- PtSe2 (Fd-3m, cubic): PET-OMAD-S+D3(BJ) (machine-learned potential) mean lattice thermal conductivity at 300 K 19.79 W/(m K), mean lattice thermal conductivity at 300 K with a single isotope of each element 20.31 W/(m K); vs observed: PtSe2 (P-3m1): thermal conductivity 38.9 W/(m K) (in the basal plane, 42 nm thick flake, from Eg mode, optothermal Raman)